Calculated properties

## bimolecular surface reaction of MoO$_2$F$_2$ and Si(CH$_3$)$_3$ adsorbates to MoO$_2$F and SiF(CH$_3$)$_3$ adsorbates on the (110) face of molybdenum
harmonic transition-state theory on RPBE//rev-vdW-DF2 results
remark: a lower minimum lies just before the saddle; only an estimate, as no saddle converged; further bonds break past the saddle
log10(k$_f$/s⁻¹) at 200 °C, per site at unit coverages: -4.9
log10(k$_f$/s⁻¹) at 300 °C, per site at unit coverages: -1.6
log10(k$_f$/s⁻¹) at 400 °C, per site at unit coverages: 0.7

## dissociation of cyclo[CCH$_2$CCHCHCHCHCH]* into cyclo[CCCH$_2$CCHCHCHCH]* and H* on the Si-terminated PtSi(011) surface (axes b < a < c)
harmonic transition-state theory on rev-vdW-DF2 results
remark: this method missed its lab check on barriers
log10(k$_f$/s⁻¹) at 200 °C: 1.2
log10(k$_f$/s⁻¹) at 300 °C: 3.3
log10(k$_f$/s⁻¹) at 400 °C: 4.7
log10 of the backward rate constant in site⁻¹ s⁻¹ at 300 °C and unit coverages: 6.7